Crystal, Symmetry, Method, Result
orthorhombic HfGaGe, Cmcm, DFT-r2SCAN, root-mean-square Fermi velocity 7.19 10⁵ m/s; plasma frequency along a 5.60 eV; plasma frequency along b 4.12 eV; plasma frequency along c 5.71 eV
tetragonal Y2Pd2In, P4/mbm, DFT-r2SCAN, root-mean-square Fermi velocity 4.52 10⁵ m/s
B19 MoRh, -, DFT-r2SCAN, root-mean-square Fermi velocity 6.06 10⁵ m/s; plasma frequency along a 6.60 eV; plasma frequency along b 7.68 eV; plasma frequency along c 6.55 eV
tetragonal Ti3PdAl4, P4/mmm, DFT-r2SCAN, root-mean-square Fermi velocity 3.92 10⁵ m/s; plasma frequency along a 4.04 eV; plasma frequency along b 4.04 eV; plasma frequency along c 3.70 eV
hexagonal SnTaS2, P63/mmc, DFT-r2SCAN, root-mean-square Fermi velocity 8.24 10⁵ m/s; plasma frequency along a 5.01 eV; plasma frequency along b 5.01 eV; plasma frequency along c 2.52 eV
rhombohedral HfTaC2, R-3m, DFT-r2SCAN, root-mean-square Fermi velocity 7.82 10⁵ m/s; plasma frequency along a 5.13 eV; plasma frequency along b 5.13 eV; plasma frequency along c 5.06 eV
tetragonal CrPd4, I4/m, DFT-r2SCAN, root-mean-square Fermi velocity 3.07 10⁵ m/s; plasma frequency along a 3.93 eV; plasma frequency along b 3.93 eV; plasma frequency along c 4.18 eV
Ni2ZnAl, Fm-3m, DFT-r2SCAN, root-mean-square Fermi velocity 6.78 10⁵ m/s; plasma frequency along a 7.16 eV; plasma frequency along b 7.16 eV; plasma frequency along c 7.16 eV
rhombohedral Ge3Te4, R-3m, DFT-r2SCAN, root-mean-square Fermi velocity 5.68 10⁵ m/s; mean plasma frequency within the layers in r2SCAN 4.45 eV
Pd4GaSn, Pmn21, DFT-r2SCAN, root-mean-square Fermi velocity 6.21 10⁵ m/s; plasma frequency along a 4.59 eV; plasma frequency along b 3.39 eV; plasma frequency along c 3.27 eV
hexagonal YAl3Ge3, P63/mmc, DFT-r2SCAN, root-mean-square Fermi velocity 4.91 10⁵ m/s; plasma frequency along a 1.95 eV; plasma frequency along b 1.95 eV; plasma frequency along c 1.97 eV
tetragonal Sc5Se4, I4/m, DFT-r2SCAN, root-mean-square Fermi velocity 2.23 10⁵ m/s; plasma frequency along a 1.66 eV; plasma frequency along b 1.66 eV; plasma frequency along c 2.39 eV
tetragonal MgPd5P, P4/mmm, DFT-r2SCAN, root-mean-square Fermi velocity 6.41 10⁵ m/s; plasma frequency along a 3.89 eV; plasma frequency along b 3.89 eV; plasma frequency along c 4.84 eV
rhombohedral Sr2Ta15O32, R-3, DFT-r2SCAN, root-mean-square Fermi velocity 0.77 10⁵ m/s; plasma frequency along a 0.62 eV; plasma frequency along b 0.62 eV; plasma frequency along c 0.49 eV
monoclinic Sc2ZrN3, C2/m, DFT-r2SCAN, root-mean-square Fermi velocity 8.61 10⁵ m/s; plasma frequency along a 5.59 eV; plasma frequency along b 5.63 eV; plasma frequency along c 5.51 eV
orthorhombic Cr2B3, Cmcm, DFT-r2SCAN, root-mean-square Fermi velocity 1.92 10⁵ m/s; plasma frequency along a 2.91 eV; plasma frequency along b 1.87 eV; plasma frequency along c 2.01 eV
Sc2CoAl8, P4/mmm, DFT-r2SCAN, root-mean-square Fermi velocity 6.02 10⁵ m/s; plasma frequency along a 4.88 eV; plasma frequency along b 4.88 eV; plasma frequency along c 2.82 eV
monoclinic Pd4Cu3, C2/m, DFT-r2SCAN, root-mean-square Fermi velocity 4.64 10⁵ m/s; plasma frequency along a 4.77 eV; plasma frequency along b 6.09 eV; plasma frequency along c 4.81 eV
rock-salt yttrium monosulfide, Fm-3m, DFT-r2SCAN, root-mean-square Fermi velocity 9.24 10⁵ m/s; plasma frequency along a 6.93 eV; plasma frequency along b 6.93 eV; plasma frequency along c 6.93 eV
cubic BaHg2Bi, Fm-3m, DFT-r2SCAN, root-mean-square Fermi velocity 6.30 10⁵ m/s
monoclinic Nb2SbS2, P21/m, DFT-r2SCAN, root-mean-square Fermi velocity 3.84 10⁵ m/s; plasma frequency along a 1.06 eV; plasma frequency along b 3.55 eV; plasma frequency along c 1.54 eV
Ti3GeC2 MAX phase, -, DFT-r2SCAN, root-mean-square Fermi velocity 5.10 10⁵ m/s; plasma frequency along a 4.37 eV; plasma frequency along b 4.37 eV; plasma frequency along c 4.03 eV
tetragonal Y2Ir2In, P4/mbm, DFT-r2SCAN, root-mean-square Fermi velocity 4.47 10⁵ m/s; plasma frequency along a 3.05 eV; plasma frequency along b 3.05 eV; plasma frequency along c 4.39 eV
trigonal HfTa3C2, P-3m1, DFT-r2SCAN, root-mean-square Fermi velocity 3.67 10⁵ m/s; plasma frequency along a 2.82 eV; plasma frequency along b 2.82 eV; plasma frequency along c 3.37 eV
Y5BeS4, I4/m, DFT-r2SCAN, root-mean-square Fermi velocity 4.28 10⁵ m/s; plasma frequency along a 2.54 eV; plasma frequency along b 2.54 eV; plasma frequency along c 2.72 eV
cubic V2MoOs, Fm-3m, DFT-r2SCAN, root-mean-square Fermi velocity 4.61 10⁵ m/s; plasma frequency along a 3.83 eV; plasma frequency along b 3.83 eV; plasma frequency along c 3.83 eV
NbNi5Cu2, I4/mmm, DFT-r2SCAN, root-mean-square Fermi velocity 2.59 10⁵ m/s; plasma frequency along a 3.15 eV; plasma frequency along b 3.15 eV; plasma frequency along c 3.49 eV
tetragonal Sc2RuCu, P4/mmm, DFT-r2SCAN, root-mean-square Fermi velocity 5.19 10⁵ m/s; plasma frequency along a 4.58 eV; plasma frequency along b 4.58 eV; plasma frequency along c 6.15 eV
tetragonal TaRu4Ga3, I4/mmm, DFT-r2SCAN, root-mean-square Fermi velocity 5.27 10⁵ m/s; plasma frequency along a 4.98 eV; plasma frequency along b 4.98 eV; plasma frequency along c 4.33 eV
cubic Sc3TiN4, Pm-3m, DFT-r2SCAN, root-mean-square Fermi velocity 7.01 10⁵ m/s; plasma frequency along a 4.40 eV; plasma frequency along b 4.40 eV; plasma frequency along c 4.40 eV
monoclinic Ba4PbBi3O12, C2/m, DFT-r2SCAN, root-mean-square Fermi velocity 6.12 10⁵ m/s
cubic TiTa2Mo, F-43m, DFT-r2SCAN, root-mean-square Fermi velocity 4.99 10⁵ m/s; plasma frequency along a 7.57 eV; plasma frequency along b 7.57 eV; plasma frequency along c 7.57 eV